formula	space group	functional	r2SCAN square-wire resistivity ρ (w = 8 nm, T = 300 K) [μΩ·cm]
HfTiB4	P6/mmm	DFT-r2SCAN	26.5
Os$_{2}$B	P6$_{3}$/mmc	DFT-r2SCAN	13.3
Tb$_{2}$ScNi$_{6}$Al$_{9}$	P6/mmm	DFT-r2SCAN	20.6
Y$_{5}$RhAu$_{9}$	Cm	DFT-r2SCAN	37.6